Computed values

r2SCAN+rVV10 with HSE06 band edges run on I4/mmm Ca2ZnN2(110) on P63mc AlN(10-10) finished: VBO (Ca₂ZnN₂ relative to AlN) = 0.463 eV, CBO (Ca₂ZnN₂ relative to AlN) = -3.58 eV
r2SCAN+rVV10 run on Im-3 IrSb3(110) on P-4m2 InGaSb2(100) [zincblende (110)] finished: d_min (film–substrate) = 2.48 Å
HSE06 + SOC run on junction between In₀.₁₈₇₅Al₀.₁₂₅Ga₀.₆₈₇₅As₀.₆₂₅P₀.₃₇₅ and GaAs₀.₄₃₇₅P₀.₅₆₂₅, coherently strained to (001)-oriented GaAs finished: CBO (GaAs₀.₄₃₇₅P₀.₅₆₂₅ relative to In₀.₁₈₇₅Al₀.₁₂₅Ga₀.₆₈₇₅As₀.₆₂₅P₀.₃₇₅) = 0.120 eV, VBO (In₀.₁₈₇₅Al₀.₁₂₅Ga₀.₆₈₇₅As₀.₆₂₅P₀.₃₇₅ relative to GaAs₀.₄₃₇₅P₀.₅₆₂₅) = -0.0534 eV, calculated energy gap of In₀.₁₈₇₅Al₀.₁₂₅Ga₀.₆₈₇₅As₀.₆₂₅P₀.₃₇₅ = 1.64 eV, calculated energy gap of GaAs₀.₄₃₇₅P₀.₅₆₂₅ = 1.71 eV
r2SCAN+rVV10 run on Mg(OH)₂/SnS bilayer finished: interlayer adhesion energy = 14.9 meV Å⁻², van der Waals gap = 2.48 Å, interface dipole = -0.304 eV
r2SCAN meta-GGA run on Zn4SeS3 (space group I-42m) finished: net magnetic moment μ = 0.00 μB per atom
r2SCAN+rVV10 run on P2/c GdTaO4(001) on I-4 Cu2ZnSnS4(100), fit 2 finished: work of separation (WoS) = 0.877 J/m², d_min (film–substrate) = 2.00 Å, interface dipole = 0.361 eV
r2SCAN+rVV10 run on Ti₂GaC(0001) deposited on cubic TaN(100) finished: work of separation (WoS) = 3.98 J/m², d_min (film–substrate) = 2.07 Å, work function of Ti₂GaC minus that of TaN = 1.73 eV
r2SCAN+rVV10 run on AlP(110) deposited on AlInN₂(100) [wurtzite (11-20)] finished: work of separation (WoS) = 1.74 J/m², d_min (film–substrate) = 1.81 Å, interface dipole = 1.48 eV
r2SCAN+rVV10 run on WSi₂(001) deposited on rhombohedral MoS₂(0001), coincidence cell 2 (remark: this method failed a lab check: work of separation) finished: work of separation (WoS) = 0.595 J/m²
r2SCAN+rVV10 run on ErAs(100) deposited on Gd₂BiO₂(001), coincidence cell 2 finished: work of separation (WoS) = 1.74 J/m², d_min (film–substrate) = 2.93 Å, work function of ErAs minus that of Gd₂BiO₂ = 0.138 eV
r2SCAN+rVV10 run on P63/mmc AuSn(10-11) on P21/m V2O5(001) finished: d_min (film–substrate) = 2.11 Å, interface dipole = -2.86 eV
r2SCAN+rVV10 with HSE06 band edges run on C2/c SrGeO3(11-1) on P63/mmc YCuO2(10-10) finished: VBO (SrGeO₃ relative to YCuO₂) = -2.94 eV, CBO (SrGeO₃ relative to YCuO₂) = -1.60 eV
r2SCAN+rVV10 run on Fm-3m TiN(100) on R-3c NaNO3(11-20) (remark: this method failed a lab check: work of separation) finished: work of separation (WoS) = 1.10 J/m²
r2SCAN+rVV10 run on Fm-3m TiN(100) on P63/mmc YCuO2(11-22) (remark: this method failed a lab check: work of separation) finished: work of separation (WoS) = 1.37 J/m²
r2SCAN+rVV10 run on Au(110) deposited on BaMg₂P₂(101̄1), coincidence cell 3 (remark: this method failed a lab check: work of separation) finished: work of separation (WoS) = 1.68 J/m²
r2SCAN meta-GGA run on ordered W₀.₈₇₅Mo₀.₁₂₅ (space group Im3̄m) finished: shear modulus μ = 154 GPa, modulus of elasticity = 397 GPa
r2SCAN+rVV10 run on ZnH₈C₆O₄ (space group P1̄) finished: compression modulus = 21 GPa
r2SCAN+rVV10 run on HfIr₃(100) deposited on orthorhombic perovskite BaTiO₃(100) (remark: this method failed a lab check: work of separation) finished: work of separation (WoS) = 3.35 J/m²
a dielectric-dependent hybrid + SOC run on junction between β-Al₁.₂₅In₀.₅Ga₀.₂₅O₃ and β-Al₀.₅Ga₁.₅O₃, coherently strained to (010)-oriented β-Ga₂O₃ finished: CBO (β-Al₀.₅Ga₁.₅O₃ relative to β-Al₁.₂₅In₀.₅Ga₀.₂₅O₃) = 0.0629 eV, calculated energy gap of β-Al₁.₂₅In₀.₅Ga₀.₂₅O₃ = 5.59 eV, calculated energy gap of β-Al₀.₅Ga₁.₅O₃ = 5.44 eV
r2SCAN+rVV10 run on In(001) deposited on NbSe₃(001) finished: work of separation (WoS) = 0.662 J/m², d_min (film–substrate) = 2.72 Å
r2SCAN meta-GGA run on C3 Hf5 V1 (space group C2/m) finished: shear modulus μ = 104 GPa, modulus of elasticity = 262 GPa
r2SCAN+rVV10 with HSE06 band edges run on GaP(110)/Na₃Sb(101̄0) interface finished: VBO (GaP relative to Na₃Sb) = -0.860 eV, CBO (GaP relative to Na₃Sb) = 0.465 eV
r2SCAN+rVV10 run on Li₂CeN₂(0001) deposited on GeSb₂Te₄(0001) finished: work of separation (WoS) = 0.418 J/m², d_min (film–substrate) = 2.72 Å, interface dipole = -1.27 eV
r2SCAN+rVV10 with HSE06 band edges run on LiCl(100)/K₃AuO(110) interface, coincidence cell 2 finished: VBO (LiCl relative to K₃AuO) = -4.22 eV, CBO (LiCl relative to K₃AuO) = 2.27 eV
r2SCAN+rVV10 run on LuIr₂(111) deposited on hexagonal CdSe(0001)A finished: d_min (film–substrate) = 2.68 Å
r2SCAN+rVV10 run on Fm-3m Al(100) on P4mm PbTiO3(210), fit 3 (remark: this method failed a lab check: work of separation) finished: work of separation (WoS) = 1.50 J/m²
r2SCAN+rVV10 with HSE06 band edges run on ZrOS(110)/AlAs(110) interface finished: VBO (ZrOS relative to AlAs) = -2.04 eV, CBO (ZrOS relative to AlAs) = -0.539 eV
r2SCAN+rVV10 run on Al(111) deposited on FeSi₂(110) finished: d_min (film–substrate) = 2.41 Å, interface dipole = -0.566 eV
r2SCAN+rVV10 run on Pm-3m Ni3Si(111) on R-3 NaBiO3(0001) finished: d_min (film–substrate) = 1.68 Å, interface dipole = 1.36 eV
r2SCAN+rVV10 run on Ca(111) deposited on Zn₃Mo₂O₉(001) (remark: this method failed a lab check: work of separation) finished: work of separation (WoS) = 2.96 J/m²
dielectric-dependent PBE0 run on 4H-SiC covered by a-Hf₀.₉Si₀.₁O₂ (remark: a learned potential made the glass) finished: calculated dielectric film band gap (Eg) = 6.48 eV
r2SCAN+rVV10 run on Hf₅Ge₃(101̄0) deposited on CoSi₂(111) finished: work of separation (WoS) = 3.81 J/m², d_min (film–substrate) = 2.57 Å, work function of Hf₅Ge₃ minus that of CoSi₂ = -1.38 eV